Calculated properties

Task: estimate the PET-OMat-S (machine-learned potential) result for AuCu2Zn (space group P4/mmm).
Answer: bulk modulus 127 GPa

Q: What does r²SCAN give for CaMg6In2 (space group P4/mmm)?
A: The bulk modulus is 40 GPa.

Q: What does PET-MAD-S 1.6+D3(BJ) (machine-learned potential) give for Cd2HgZnS4 (space group P3m1)?
A: The bulk modulus is 64 GPa.

Task: estimate the PET-OMat-S (machine-learned potential) result for ZrHf2CN2 (space group Imm2).
Answer: bulk modulus 239 GPa

Q: What does PBEsol give for CuInSn (space group P4/nmm)?
A: The bulk modulus is 71 GPa.

Q: What does MACE-MPA-0 (machine-learned potential) give for Pt8Pd2ZnHg (space group I4/mmm)?
A: The bulk modulus is 203 GPa.

Q: What does PBEsol give for Ti6GaC (space group R-3)?
A: The bulk modulus is 128 GPa.

Task: estimate the PET-OMat-S (machine-learned potential) result for Y4GaAs5 (space group Imm2).
Answer: bulk modulus 44 GPa

Task: estimate the PBEsol result for Mo2Cu (space group I4/mmm).
Answer: bulk modulus 230 GPa

Task: estimate the PBEsol result for TaNb4CN4 (space group P3m1).
Answer: bulk modulus 331 GPa

Task: estimate the optPBE-vdW result for Sr2HfS4 (space group I4/mmm).
Answer: bulk modulus 63 GPa

Task: estimate the r²SCAN result for Si7Sn (space group I-42m).
Answer: bulk modulus 88 GPa

Task: estimate the PET-MAD-S 1.6 (machine-learned potential) result for K2SnSTe2 (space group P3m1).
Answer: bulk modulus 27 GPa

Q: What does PET-OMat-S (machine-learned potential) give for RuPt2Zn (space group I-4m2)?
A: The bulk modulus is 218 GPa.

Task: estimate the PET-OMAD-S (machine-learned potential) result for LuInSe2 (space group Cm).
Answer: bulk modulus 40 GPa

Task: estimate the rVV10 result for Ag2HfCl6 (space group P-31m).
Answer: bulk modulus 20 GPa

Q: What does HSE06 give for Mg2CdZn2Se5 (space group I-4m2)?
A: The bulk modulus is 54 GPa.

Task: estimate the HSE06 result for CdY3N (space group Pm-3m).
Answer: bulk modulus 87 GPa

Task: estimate the HISS result for Mn3Pb (space group Pm-3m) (remark: not the ground state).
Answer: bulk modulus 47 GPa

Q: What does LDA give for Rb2PoCl6 (space group Fm-3m)?
A: The bulk modulus is 24 GPa.

Q: What does HSE06 give for Al2Se2Te (space group Immm)?
A: The bulk modulus is 55 GPa.

Q: What does MACE-MPA-0 (machine-learned potential) give for Mg3Ru (space group P63/mmc)?
A: The bulk modulus is 73 GPa.

Task: estimate the PET-OMat-S (machine-learned potential) result for PdNiGa2 (space group P4/mmm).
Answer: bulk modulus 136 GPa

Task: estimate the PBEsol result for Ba3Ti2O6 (space group I4/mmm).
Answer: bulk modulus 109 GPa

Task: estimate the PET-OMAD-S (machine-learned potential) result for TiRu2CN2 (space group P-3m1).
Answer: bulk modulus 272 GPa

Q: What does PET-OMAD-S (machine-learned potential) give for Y4AlGaSi4 (space group C2/m)?
A: The bulk modulus is 84 GPa.

Q: What does PBEsol give for In2Al3As4Sb (space group R3m)?
A: The bulk modulus is 60 GPa.

Task: estimate the rigid-ion Morse (force field) result for SrCa3SiGeO8 (space group C2).
Answer: bulk modulus 86 GPa

Task: estimate the PBEsol result for ZrTiHf2O8 (space group Immm).
Answer: bulk modulus 222 GPa

Q: What does PBEsol give for TiNb2WP4 (space group Pmm2)?
A: The bulk modulus is 201 GPa.

Task: estimate the PET-MAD-S 1.6 (machine-learned potential) result for TiCuAl3 (space group P3m1).
Answer: bulk modulus 104 GPa

Q: What does optPBE-vdW give for LiTiRuP (space group F-43m)?
A: The bulk modulus is 158 GPa.